Simulation summary

## B2 YbZn, Li substituting for Zn, substituted fraction x = 1/16
OFR2 results
remark: doubtful
density of states N(E) averaged over approximately E_F ± 0.4 eV: 0.566 states/eV per atom